With HSE06, we obtain for Au2MnMg(110) [Fm-3m] (4.5 Å thick film) a theoretical electronic band gap of 0.0 eV.